Calculated properties

| Formula | Symmetry | Functional | Maximum polar-mode LO frequency ωLO [cm^-1] |
|---|---|---|---|
| NiRb2O2 | I4/mmm, tetragonal | r2SCAN+U and HSE06 | 893 |
| La4O4S3 | Amm2, orthorhombic | DFT (r2SCAN) | 522 |
| ordered Zr0.5Ti0.5F3 | R-3m, rhombohedral | r2SCAN+U and HSE06 | 629 |
| Nb2BaO6 | Pbam, orthorhombic | DFT (r2SCAN) | 845 |
| NiC4N6 | P42/mnm | r2SCAN and HSE06 | 2353 |
| CdGaSbTe | R3m | r2SCAN and r2SCAN+rVV10 | 219 |
| Fe3YBa2O8 | P4/mmm, tetragonal | r2SCAN+U and HSE06 | 690 |
| ullmannite-type IrSbSe | P213, cubic | DFT (r2SCAN) | 239 |
| InCu2YO4 | P-3m1, trigonal | DFT (r2SCAN) | 725 |
| CuSeO3 | P-1, triclinic | r2SCAN and HSE06 | 843 |
| In2CuAgTe4 | I-4, tetragonal | r2SCAN and r2SCAN+rVV10 | 182 |
| CuSbF7 | Imma | r2SCAN and HSE06 | 727 |
| In3AsS3 | Cm, monoclinic | r2SCAN and r2SCAN+rVV10 | 367 |
| CaZn2B2O6 | P-3, trigonal | r2SCAN and r2SCAN+rVV10 | 1377 |
| Cu2CaGeS4 | I-42m, tetragonal | DFT (r2SCAN) | 411 |
| RuSrO3 | P21/m, monoclinic | r2SCAN and HSE06 | 842 |
| 6H-Ta2SrBa3O9 | - | DFT (r2SCAN) | 799 |
| TlRb3Cl6 | P21/c, monoclinic | r2SCAN and r2SCAN+rVV10 | 271 |
| Cr3FeZn2O8 | R-3m, rhombohedral | r2SCAN+U and HSE06 | 699 |
| Sn2O5S | P-421c, tetragonal | DFT (r2SCAN) | 1164 |
| MgCsBr3 | P63/mmc, hexagonal | r2SCAN and r2SCAN+rVV10 | 298 |
| CH3LaO7S | P43, tetragonal | r2SCAN and r2SCAN+rVV10 | 3663 |
| Ba2CrSbO6 | Fm-3m | r2SCAN+U and HSE06 | 711 |
| NbCrCa2O6 | P21/c, monoclinic | r2SCAN+U and HSE06 | 790 |
| ramsdellite-type TiO2 | - | DFT (r2SCAN) | 862 |
| RuSnMnO6 | P42nm, tetragonal | PBEsol+U | 731 |
| FeGeSbO6 | P-31c, trigonal | r2SCAN+U and HSE06 | 744 |
| brownmillerite GaScSr2O5 | - | DFT (r2SCAN) | 735 |
| Ga3Ba3N5 | C2/c, monoclinic | DFT (r2SCAN) | 682 |
| AlSr3P3 | Cmce, orthorhombic | r2SCAN and r2SCAN+rVV10 | 425 |
| Cr3ScMg2S8 | R-3m, rhombohedral | r2SCAN and HSE06 | 419 |
| IrNiAgF6 | P-31c, trigonal | r2SCAN+U and HSE06 | 538 |